Task: estimate the r²SCAN ΔSCF on r²SCAN+rVV10 geometries result for a V atom (in C6H14O3V; bonded to 3 O, and to N of the surface) of the adsorbed product of the step N-H* + VO(OiPr)3 → N-VO(OiPr)2* + iPrOH on β-Si3N4(0001) surface with 6.0 NH2 and 6.0 NH groups per nm² (coverage 0.67 per nm²) (remark: not checked against measurements; the product may have lower forms; less sure for a transition metal in a compound).
Answer: initial-state part of the V 2p3/2 shift (relative to V bonded to 4 O in gaseous VO(OiPr)3) -0.63 eV